First-principles data

## TiN (space group Fm-3m, No. 225), [11-2]-oriented open step on the titanium-terminated (111) face, unreconstructed single-layer step, (153) vicinal, 4.5 Å terraces, second-lowest-energy PBEsol edge termination at midway chemical potentials, least-coordinated atom Ti with 2 neighbours, stoichiometric
r²SCAN+rVV10 on rescaled PBEsol geometries results
remark: this method missed its lab check; run without spin, though a magnetic state lies lower; the unreconstructed terrace may be unstable against steps
ledge formation energy per edge repeat unit: 681 meV
E$_{step}$ per unit length: 131.4 meV/Å

## Ni (space group Fm-3m), open step along [11-2] on the (111) surface, unreconstructed, one layer high, from the vicinal (354) surface with terraces 9.8 Å wide
r²SCAN+rVV10 on rescaled PBEsol geometries results
remark: this method missed its lab check
ledge formation energy per edge repeat unit: 885 meV
E$_{step}$ per unit length: 208.3 meV/Å